DFT results

Within PBEsol, HfZr3CN3 (R3m) is found to have a density of states within about 0.4 eV of the Fermi energy of 0.267 states/eV per atom. Si7C (Amm2) was studied in PW91, where its density of states within about 0.4 eV of the Fermi energy equals 0.103 states/eV per atom. monoclinic NiPtGeSi (Pm, No. 6) was studied in PBE, where its density of states within about 0.4 eV of the Fermi energy equals 0.338 states/eV per atom. Within LDA, a neutral N vacancy (site 1 of 3) in Ta2Mo2CN3 (P3m1) (32-atom cell) is found to have a density of states within about 0.4 eV of the Fermi energy of 0.423 states/eV per atom.